Simulation summary

r2SCAN ΔSCF run on amorphous InGaZnO4 (cooled at 3 K/ps), In atom (with a share of the trapped electrons; neighbours O at 2.16, 2.22, 2.24, 2.27 and 2.36 Å; nearest metal Ga at 2.76 Å; 4.39 Å from the defect) at interstitial H (charge -1; as a hydroxyl; nearest metals Zn at 2.3 Å, Zn at 2.5 Å, In at 2.6 Å, In at 2.6 Å and Ga at 3.0 Å) (remark: not checked against measurements; a learned potential made the glass; it may ionize in a larger cell; metals trap two of the electrons, and in HSE06 such forms are almost never as stable as charge +1; without the cell's charged background, about 0.2 eV higher per unit of positive charge) finished: In 3d binding energy relative to the average for indium in the defect-free film = -1.03 eV
HSE06 ΔSCF on r2SCAN geometries run on bixbyite indium oxide (space group Ia-3), substitutional Hf impurity at the In site neighboring an O interstitial (Hf_In–O_i), charge -1, on the In site with 6 O at 2.13 to 2.23 Å, atom: In with 7 O at 2.14 to 2.59 Å, 2.1 Å from the defect (remark: such values missed their lab check, which had only other elements) finished: ΔEB(In 3d) relative to the same site in the perfect lattice = -0.58 eV, In 3d XPS chemical shift vs. the mean of all indium sites in the defect-free crystal = -0.57 eV
r2SCAN ΔSCF run on amorphous 2:1:1 indium-gallium-zinc oxide, In atom (neighbours O at 2.08, 2.11, 2.11, 2.14 and 2.34 Å; nearest metal In at 3.30 Å; 2.76 Å from the defect) at interstitial H (charge +1; as a hydroxyl; nearest metals Ga at 2.4 Å, In at 2.7 Å, In at 2.8 Å, Ga at 2.9 Å and Zn at 3.0 Å) (remark: not checked against measurements; a learned potential made the glass; without the cell's charged background, about 0.2 eV higher per unit of positive charge) finished: In 3d binding energy relative to the average for indium in the defect-free film = -0.01 eV
LAK ΔSCF on r2SCAN geometries run on amorphous 1:3:2 indium-gallium-zinc oxide, In atom (with a share of the trapped electrons; neighbours O at 2.08, 2.16, 2.24 and 2.35 Å; nearest metal Ga at 2.70 Å; 2.13 Å from the defect) at an O vacancy holding one H (charge -1; as H on metal; the missing O was bonded to 3 Ga; nearest metals Ga at 1.4 Å, In at 2.1 Å, Zn at 2.4 Å, Ga at 3.3 Å and Ga at 3.4 Å) (remark: not checked against measurements; a learned potential made the glass; metals trap two of the electrons, and in HSE06 such forms are almost never as stable as charge +1; without the cell's charged background, about 0.2 eV higher per unit of positive charge) finished: In 3d binding energy relative to the average for indium in the defect-free film = -0.22 eV